First-principles data

β-Ga2O3 (space group C2/m), Os on Ga's site, charge +2, spin 3/2, on the Ga site with 6 O at a mean 2.00 Å, about Cs symmetry, nucleus: Ga with 4 O at 1.82 to 1.92 Å, 3.39 Å from the atom with the most spin
functional: r2SCAN on HSE06 geometries
remark: the isotropic part lacks core polarization; in a test radical the isotropic part was over 25% off the all-electron value
⁶⁹Ga isotropic hyperfine coupling: 11.8 MHz
b(⁶⁹Ga) (axial hf term, A∥ = a + 2b): 1.33 MHz